Calculated properties

## Mg impurity at the bcc W Σ9 (114)[1-10] symmetric tilt GB, 1.17 solute atoms/nm²
RPBE results
remark: the same calculation in r2SCAN missed its lab check
most negative segregation energy among the sites, from the most stable site in bulk W (negative = attractive): -1.29 eV